First-principles data

When TiCl3 (P63/mcm) is measured, a = 6.27, c = 5.82 Å (β, X-ray diffraction). Within rev-vdW-DF2, beta-TiCl3 (P63/mcm) is found to have a lattice constant a of 6.186 Å and a lattice constant c of 5.637 Å.